First-principles data

We ran r²SCAN+rVV10 on tetragonal MgTiTe [P4/nmm, No. 129] and found that its volume is 23 Å³ per atom.
We ran AFQMC on cohesion (with the RPA's size correction) on ScAlO3 [Cmcm] and found that its cohesive energy by AFQMC is 6.69 eV per atom and its share of the cohesive energy that comes from correlation is 31 %.
We ran DFT (r2SCAN) on orthorhombic VMoC [Pca2₁, No. 29] and found that its magnetic moment is 0.0 μB per atom.
When the cubic Ag₃Sn₂Ge₃P₆(100) surface [I4̄3m, No. 217] is calculated with DFT (r2SCAN) (remark: may be polar), the surface energy is 0.8 J/m².
We ran r²SCAN+U on orthorhombic Bi₂FeO₅ [Pmc2₁, No. 26] and found that its formation energy is -1.3 eV per atom.
We ran an optimally tuned hybrid (PBE-based) on rhombohedral KCN [R3m, No. 160] and found that its calculated excess of the least direct gap over the band gap, by the optimally tuned hybrid is 0.48 eV, its tuned share of exact exchange at short range is 45.9 % and its spread of the Wannier function that it's tuned on is 1.86 Å².
When tetragonal Co₃Rh₄ZnAl₄ [P4/mmm, No. 123] is calculated with DFT (r2SCAN), the shear modulus is 109 GPa and the Young's modulus is 276 GPa.
When the (111) surface of Sc6Ru8Ir8Si7 [Fm-3m] is calculated with DFT (r2SCAN), the surface energy is 1.9 J/m².
When trigonal TaB₆ [P3m1, No. 156] is calculated with DFT (r2SCAN), the formation energy is -0.1 eV per atom.
We ran r²SCAN+U on monoclinic NiGaO₃ [P2₁/c, No. 14] and found that its volume is 9 Å³ per atom.
When Fe2Ru3Si [P-3m1] is calculated with DFT (r2SCAN), the density is 9.58 g/cm³, the energy above competing phases is 5 meV/atom, the cohesive energy is 5.78 eV/atom and the states at Fermi level is 0.37 per eV per atom.
When Zn3(PO4)2 [P21/c] is calculated with DFT (r2SCAN), the shear modulus is 46 GPa and the Young's modulus is 117 GPa.
We ran r²SCAN+U on triclinic NaNiMn₁₂Fe₃W₆O₃₆ [P1, No. 1] and found that its shear modulus is 49 GPa and its Young's modulus is 130 GPa.
We ran DFT (r2SCAN) on hexagonal Mn₂PtAl [P6₃/mmc, No. 194] and found that its magnetic moment is 1.2 μB per atom.
We ran r²SCAN+U on rhombohedral Mn₂O₂(SO₄) [R3m, No. 160] and found that its formation energy is -1.7 eV per atom.
When Mn3Pd [P-4m2] is calculated with DFT (r2SCAN), the energy above competing phases is 4 meV/atom, the cohesive energy is 3.72 eV/atom and the states at Fermi level is 0.58 per eV per atom.
When hexagonal Y₃SiN₄F [P6₃mc, No. 186] is calculated with DFT (r2SCAN), the magnetic moment is 0.0 μB per atom.
We ran DFT (r2SCAN) on Ni2CuC2 [P-3m1] (remark: the magnetic order is undecided) and found that its magnetic moment is 0.3 μB per atom.
When triclinic RuIrTaSe₆ [P1̄, No. 2] is calculated with r²SCAN+rVV10, the magnetic moment is 0.0 μB per atom.
When Ga2SiN3 [Pmc21] is calculated with DFT (r2SCAN), the calculated least direct gap is 2.69 eV.
We ran DFT (r2SCAN) on tetragonal Ca₃Y₂Sb₄ [P4₁2₁2, No. 92] and found that its density is 4.84 g/cm³, its energy above competing phases is 33 meV/atom and its cohesive energy is 4.03 eV/atom.
We ran DFT-PBEsol on the (111) surface of RbRh2F6 [Fd-3m] (another cut) and found that its surface energy is 0.3 J/m².
We ran DFT (r2SCAN) on K8Os3Nb5O24 [Pm-3m] and found that its density is 5.80 g/cm³, its energy above competing phases is 5 meV/atom and its cohesive energy is 5.57 eV/atom.
When orthorhombic InSi₃N₅ [Imm2, No. 44] is calculated with DFT (r2SCAN), the density is 4.20 g/cm³, the energy above competing phases is 170 meV/atom and the cohesive energy is 5.33 eV/atom.